Computed values

Calculations on B2 Ge1 Mg1 N4 (space group I-42m) ([100] axis strained uniaxially by +1.2%) with HSE yield a theoretical band gap E_g of 4.42 eV.
With optB86b-vdW, we obtain for C1 N3 Ta1 Ti3 (space group P-6m2) a theoretical band gap E_g of 0.00 eV.
With WC, we obtain for Cs2KAg3C6 (space group C2/m) (remark: doubtful: it includes the strain energy of another functional's geometry) a mixing energy relative to CsAgC2 and KAgC2 in the P4/mmm structure of 8.782 meV/atom.
With r²SCAN, we obtain for La2Rh3Al intermetallic (space group R-3m) a resistivity ρ at 300 K of 26.4 μΩ-cm.
With MACE-MPA-0 (machine-learned potential), we obtain for YScIn6 intermetallic (space group P4/mmm) a cell volume per atom of 24.4 Å³ per atom.
With GAM, we obtain for the titanium zirconium carbide TiZrC (space group P3m1) a theoretical band gap E_g of 0.00 eV.
Calculations on the calcium magnesium antimonide CaMg2Sb2 (space group P-3m1) with HSE06@PBE yield a theoretical E_g^dir of 1.978 eV.
Calculations on Al1 As3 In5 P3 (space group P3m1) with r2SCANh yield a theoretical band gap E_g of 1.27 eV.
With r²SCAN, we obtain for Zr6WPt (space group I4/mmm) (-2.4% uniaxial strain along [110], other dimensions held) (remark: without LO-TO splitting) a highest Γ-point phonon frequency of 206 1/cm.
With SCAN, we obtain for the tantalum niobium carbide Ta3NbC2 (space group Pm) (remark: doubtful: it includes the strain energy of another functional's geometry) a heat of formation of -0.62 eV atom⁻¹.
Calculations on the yttrium aluminum silicide Y2AlSi3 (space group Imm2) with r²SCAN yield a heat of formation of -0.63 eV atom⁻¹.
Calculations on LuNi4Sn intermetallic (space group F-43m) with r2SCAN+rVV10 yield a theoretical band gap E_g of 0.00 eV.